Formula & Method & Remark & Result \\
\hline
the gas-phase oxidative addition RhCl(PF3) + SiH2Cl2 → RhH(SiHCl2)Cl(PF3) & ωB97X-D3(BJ) & - & Rh Hirshfeld charge (first reactant) 0.35 e; reacting Si-H bond distance in reactant 2 1.47 Å; MBO(Si–H) for the reacting bond in the second reactant 0.94; Hirshfeld charge on Si in the second reactant 0.35 e \\
the gas-phase oxidative addition RhCl(CO)2 + SiH2Cl2 → Rh(SiH2Cl)Cl2(CO)2 & ωB97X-D3(BJ) & - & Rh Hirshfeld charge (first reactant) 0.27 e; reacting Si-Cl bond distance in reactant 2 2.04 Å; MBO(Si–Cl) for the reacting bond in the second reactant 1.18; Hirshfeld charge on Si in the second reactant 0.35 e \\
the gas-phase oxidative addition RhCl3 + NH3 → RhH(NH2)Cl3 & ωB97X-D3(BJ) & a ground state's spin is unsure & Rh Hirshfeld charge (first reactant) 0.47 e \\
the gas-phase oxygen transfer RhCl3 + N2O → RhOCl3 + N2 & ωB97X-D3(BJ) & a ground state's spin is unsure & Rh Hirshfeld charge (first reactant) 0.47 e \\